[HISS] O vacancy decorated with 2 H atoms near the amorphous Al2O3/amorphous In3GaZn2O8 interface, 0.4 Å deep in a-Al2O3, measured from interface 2 (remark: one site in one model; the passivant doesn't stay bonded at the defect; the defect moves or rebonds away from this site; includes a wider rearrangement of the stack; its depth differs with its charge; the same calculation in HSE06 missed its lab check): Et − Ev (+4/+2), a-In3GaZn2O8 = 2.44 eV
[r2SCAN meta-GGA] O vacancy with added S near the amorphous HfO2/amorphous In3GaZn2O8 interface, 0.1 Å deep in a-HfO2, measured from interface 1 (remark: one site in one model; a metastable level in HSE06; the glass itself may hold the carrier; includes a wider rearrangement of the stack; the same calculation in HSE06 missed its lab check): Et − Ev (+4/+3), a-In3GaZn2O8 = 0.69 eV, Et − Ev (+3/+2), a-In3GaZn2O8 = 0.45 eV